When thermal ALD of Ru on Ru(0001) from Ru(dmbd)(CO)3, then NH3, then H2 (doses: 10 Pa for 2 s then 100 Pa for 10 s then 100 Pa for 10 s, with 5 s purges, dmbd: 2,3-dimethylbutadiene) is calculated with a mean-field microkinetic model on RPBE//rev-vdW-DF2 (worse than guessing on published processes) (remark: this model missed its lab check; the model has no sink for the precursor's carbon, so any that stays limits growth; no growth of Ru, with solid C favoured; that may be false, as this functional puts deposition too far uphill), the net GPC (Ru, 100 °C) is 0.00 atoms/nm² and the net GPC (Ru, 200 °C) is 0.11 atoms/nm². When thermal ALD of RuSi on Ru/Si-terminated CsCl-type RuSi(110) from Ru(Me-amd)2(CO)2, then SiCl4, then H2 (doses: 10 Pa for 2 s then 100 Pa for 10 s then 100 Pa for 10 s, with 5 s purges, Me-amd: N,N'-dimethylacetamidinate) is calculated with a mean-field microkinetic model on rev-vdW-DF2 (worse than guessing on published processes) (remark: this model missed its lab check; growth from the precursor alone may be false; the model has no sink for the precursor's carbon, so any that stays limits growth; saturation is unsure, as dense layers rebuild the surface; no growth of RuSi, with solid Si3N4 favoured; that may be false, as this functional puts deposition too far uphill), the net GPC (Ru, 200 °C) is 0.11 atoms/nm² and the net GPC (Si, 200 °C) is 0.17 atoms/nm².